DFT results

crystal & symmetry & system & functional & remark & result \\
\hline
bare GaP(110) & - & etch step *GaF2 + F2(g) → *GaF2-F + F (on 1 P), where F is shared with Ga (F2 splitting its F-F bond; once the site has reacted with 2 F2), 1.25 nm² cell & HSE06-D3(BJ)//r²SCAN+rVV10 & its k-points omit Γ, so the gap may be too wide & calculated gap of the thin slab with its surface states (before the step) 2.31 eV; highest occupied level of the slab (before the step, relative to vacuum) -6.90 eV; lowest unoccupied level of the slab (before the step, relative to vacuum) -4.59 eV \\
non-crystalline Ga-Zn oxide of metal composition Ga:Zn = 2:1 & - & Ga atom (bonded to 4 O at 1.83 to 1.87 Å) (the highest in coupling of 3 such), defect-free, quenched sample 6 & r²SCAN with semicore states & such values missed their lab check; a learned potential made the glass & quadrupole coupling C_Q of ⁷¹Ga 8.5 MHz \\
α-aluminum(III) oxide & R-3c & tungsten-on-aluminum substitution, net spin 3 μB at charge 0 and 2 μB at charge -1 & DD-r²SCAN & a lower state was found & mass-weighted displacement ΔQ between the charge states (0/-1) 2.03 amu^½ Å; largest displacement of an atom between the charge states (0/-1) 0.13 Å \\
non-crystalline In-Zn oxide of metal composition In:Zn = 1:1 & - & O atom (bonded to 1 In and 3 Zn; 2.91 Å from the defect) at interstitial H (charge -1; as H on metal; nearest metals Zn at 1.6 Å, Zn at 1.6 Å, In at 2.9 Å, In at 2.9 Å and In at 3.2 Å) & r2SCAN meta-GGA & not checked against measurements; a learned potential made the glass; usually not the lowest form at this charge; includes a lasting rearrangement of the glass; without the cell's charged background, about 0.2 eV higher per unit of positive charge; with the core hole its sign may differ & initial-state O 1s binding-energy shift (relative to its element's mean in the defect-free film) 0.06 eV; initial-state O 1s binding-energy shift (relative to the same atom without the defect) -0.04 eV \\